Within HSE06-D3(BJ)//r2SCAN+rVV10, the reaction O-H* + SiH3(NiPr2) → O-SiH3* + HNiPr2 (first ligand exchange) on monoclinic HfO2(-111) with a hydroxylated surface: terminal OH 2.3 nm⁻², bridging OH 2.3 nm⁻², H2O 2.3 nm⁻² (1.31 nm² simulation cell) (remark: r2SCAN+rVV10 missed its lab check on barriers; a higher saddle may lie on the way; the by-product is still bonded) is found to have an energy barrier of the reverse surface reaction, from adsorbed products of 0.81 eV.

Within DFT (r2SCAN), an extra H atom in amorphous Ru37Ta37N26 (in one cell, at the most stable site, with nearby atoms Ru 1.74, Ru 1.75, Ta 2.17 Å away) (remark: a learned potential made the glass) is found to have a wavenumber of the lowest of three localised hydrogen modes in a rigid host of 545 cm⁻¹, a H vibrational frequency (host atoms fixed, middle of three modes) of 1274 cm⁻¹ and a H vib. freq. (highest of 3, fixed host) of 1427 cm⁻¹.

Ti-site Ir (IrTi) in rutile titanium(IV) oxide (P4_2/mnm) (charge +1, spin 1, about D2h symmetry, nucleus: O with 3 Ti at 1.94 to 1.97 Å, 4.08 Å from the atom with the most spin, mean of 8 alike) was studied in r2SCAN on HSE06 geometries (remark: in a test radical the isotropic part was over 25% off the all-electron value), where its isotropic ¹⁷O hyperfine constant A_iso equals -0.57 MHz and its ¹⁷O anisotropic HFCC A_aniso (A∥ = A_iso + 2A_aniso) equals -0.50 MHz.

Within DFT (PBEsol), the band of the antisymmetric C-H stretch of CH3 bonded to Si (6 modes per cell) at the reacting site before the step O-SiMe3* + AlMe3 → O-AlMe2* + SiMe4 (earlier: SiMe3(NMe2) binds at O-H and loses NMe2 as HNMe2) on α-cristobalite SiO2(101) surface with 4.9 single silanol groups per nm² (slab model with a cell area of 1.6 nm²) is found to have a mean bond distance of the stretching bonds of 1.104 Å.

The complex formed by a vacant Cd site and a vacant Cd site (VCd–VCd) in CdTe (cadmium(II) telluride) (energetically preferred configuration in each charge state) was studied in DFT (r2SCAN) (remark: the pair may not be bound; not checked against measurements), where its lowest of the three principal elastic dipole components, charge -3, Fermi level pinned to the VBM (positive = lattice dilation) equals -14.9 eV, its intermediate principal value of the elastic dipole tensor (positive = expansive) for charge state -3, Fermi level at the VBM equals -12.7 eV and its highest elastic dipole principal value for the defect with charge -3, Fermi level at the top of the valence band (expansion positive) equals -11.9 eV.

Within r2SCAN+rVV10, a bilayer of GaSe-type GaInTe2 (Te-Ga-In-Te from the bottom) with its upper layer shifted 7/12 of the cell's long diagonal from AbbA AccA stacking (sites lettered from the bottom, anions in capitals, AbbA BaaB is at 1/3) (remark: not checked against measurements) is found to have an energy difference from the AbbA BaaB stacking of 12.59 meV per unit cell, a vertical distance between the nearest atomic planes of adjacent layers of 3.531 Å and a potential step (top vacuum minus bottom vacuum) of -244.1 mV.

The reaction N-AlMe(NH2)* + NH3 → N-Al(NH2)2* + CH4 (co-reactant's ligand exchange; following N-H* + AlMe3 → N-AlMe2* + CH4 and then N-AlMe2* + NH3 → N-AlMe(NH2)* + CH4; the grafted Al is bonded to one N and two NH2 of the surface) on β-Si3N4(0001) with respective NH2 and NH surface densities of 6.0 and 6.0 nm⁻² (computational cell spanning 1.50 nm^2) was studied in transition-state theory on HSE06-D3(BJ)//r2SCAN+rVV10 (remark: r2SCAN+rVV10 missed its lab check on barriers), where its log10 k for the surface reaction of the adsorbed reactant (k in s⁻¹, 300 °C) equals -1.8 and its log10 k for the surface reaction of the adsorbed reactant (k in s⁻¹, 400 °C) equals 0.2.

Within HSE06 on r2SCAN geometries, an H atom (of a hydroxyl; nearest O at 0.970 and 2.18 Å; its O has Ga at 1.96 Å (which has 4 O), Ga at 2.23 Å (5 O), In at 2.38 Å (6 O)) at an O vacancy holding two H (charge +2; as one H on metal and a hydroxyl; the missing O was bonded to 3 Ga; nearest metals Ga at 1.8 Å, Ga at 2.3 Å, Ga at 2.7 Å, Ga at 3.0 Å and Ga at 3.0 Å) in amorphous In-Ga oxide (In:Ga = 1:2) (remark: such values missed their lab check, which had only other elements; a learned potential made the glass) is found to have a ²H QCC (C_Q) of 0.285 MHz and an asymmetry parameter of the nuclear quadrupole interaction of 0.05.

A surface In atom (bonded to 5 O, and to O of the adsorbate; 1.4 Å below the adsorbate-free surface's top heavy atom; one of 2 alike) beside the adsorbed product of the step OH* + AcOH → OAc* + H2O on hydroxylated bixbyite In2O3(111), with 3.4 bridging OH per nm² (coverage 0.56 per nm²) was studied in PBEsol ΔSCF on r2SCAN+rVV10 geometries (remark: the product may have lower forms), where its XPS chemical shift of In 3d5/2 from the substrate component equals 0.12 eV.

Within G0W0 from r2SCAN + r2SCAN+rVV10 relaxation energies, Pb-site Rh (RhPb) in galena (lead monosulfide) (remark: spin-orbit coupling matters here, and is left out; less sure for a partly filled d or f shell; a charge may not be stable; not converged with the cell's size; not checked against measurements) is found to have an E(2−/3−) - E_VBM of 0.99 eV.

Within rev-vdW-DF2, HCOOH adsorbed on Rh(111) precovered with 2.5 Me-amd per nm² (1.57 nm² cell, Me-amd: N,N'-dimethylacetamidinate) is found to have a net adsorbate charge (Bader partitioning of the electron density) of -0.13 e, a work function shift upon adsorption of 0.52 eV and a maximum harmonic vibrational wavenumber of the adsorbate of 2986 cm⁻¹.

Within PBE0-D3(BJ)/SMD//B3LYP-D4, the oxidation of the Si–Si bond in the silicon cluster model SiH2(OH)-SiF3 by HO2⁻ in aqueous solution (3 additional explicit water molecules, 1 M etchant, stepwise oxidation) (remark: this method missed its lab check; counts from a minimum that may not be reached) is found to have a free energy of activation ΔG_act (25 °C, max. rise from reactants or any prior minimum, even off-path) of 52.0 kJ/mol and a log10(k_Eyring/s⁻¹) per bond at 25 °C with 1 mol/L etchant of 3.7.